HSE06 gives NiMn₂PdPt₂Fe₂ in C2/m, #12 a theoretical band gap of 0.00 eV.
Measurements on GaP0.6As0.4 (alloy, F-43m) find a smallest direct gap of 2.16 eV (polycrystal, 1e+17 carriers per cm³, 300 K, electroreflectance). r2SCAN+D3(BJ)-ATM predicts that Ga₅P₃As₂(010) surface in Cm, #8 (film thickness 5.9 Å) has a theoretical smallest direct gap of 1.094 eV.
N12 predicts that a neutral palladium monovacancy (8-fold site) in Sc-Zr-Pd compound Sc₂ZrPd₃ in P4/mmm, #123 (relative to the pure elements, supercell of 24 atoms) (remark: doubtful: it includes the strain energy of another functional's geometry) has a defect formation energy of 2.48 eV.
DD-RSH-CAM predicts that Ni substituting for Zn (site 1 of 3) in MgZn5O6 in P-4m2 (1 in 20) has a theoretical widest gap near the Fermi level of 4.131 eV, a theoretical gap between filled and empty levels of 4.131 eV, a net spin moment of the cell of 2 μB and a largest spin moment on one atom of 1.839 μB.
PBEsol gives nitrogen at the sulfur position (site 2 of 3) in Cd₂STe in P3m1, #156 (1-in-9 replacement) a substitution energy of 3.29 eV.
r2SCAN predicts that germanium at the aluminum position in Sc-Zr-Al compound Sc₉ZrAl₂ in P4/mmm, #123 (1-in-4 replacement) has a substitution energy of -0.57 eV.
HSE06 gives a neutral copper-on-vanadium antisite in V-Cu-Al compound V₂CuAl in P4/mmm, #123 (cell size N_atoms = 32) a density of states within about 0.4 eV of the Fermi level of 0.542 states/eV per atom.
PBEsol gives the Pd-Cu-Sn compound Pd₉CuSn₂ in P4/mmm, #123 a density of states within about 0.4 eV of the Fermi level of 0.802 states/eV per atom.